Computed values

Q: What does AM05 give for Cs3ZnF6 (P-1)?
A: The average DOS within approximately ±0.2 eV of the Fermi level is 0.707 states/eV per atom.

Task: estimate the vdW-DF3-opt2 result for V4NbTi (F-43m).
Answer: average DOS within approximately ±0.2 eV of the Fermi level 1.817 states/eV per atom

Task: estimate the MN15-L result for SnVSSe3 (Cm).
Answer: average DOS within approximately ±0.2 eV of the Fermi level 0.359 states/eV per atom, spin polarization near the Fermi level 96.18 % and maximum site-projected spin moment 1.828 Bohr magnetons

Q: What does LAK give for CuIrRuTa (Pmmm)?
A: The average DOS within approximately ±0.2 eV of the Fermi level is 0.908 states/eV per atom and the mean magnitude of the group velocity on the Fermi surface is 2.679 10⁵ m/s.

Q: What does MS-PBEl give for PdCuZnAl (P4mm)?
A: The average DOS within approximately ±0.2 eV of the Fermi level is 0.280 states/eV per atom and the mean magnitude of the group velocity on the Fermi surface is 9.937 10⁵ m/s.

Task: estimate the HSE06 hybrid DFT result for Cu2RhBa (R3m).
Answer: average DOS within approximately ±0.2 eV of the Fermi level 0.354 states/eV per atom and mean magnitude of the group velocity on the Fermi surface 7.157 10⁵ m/s

Task: estimate the v2-sregTM result for Hf3S4Te2 (P3m1).
Answer: average DOS within approximately ±0.2 eV of the Fermi level 0.224 states/eV per atom

Task: estimate the DFT-LDA result for Sc3Ru2Ni (P4/mmm).
Answer: average DOS within approximately ±0.2 eV of the Fermi level 0.370 states/eV per atom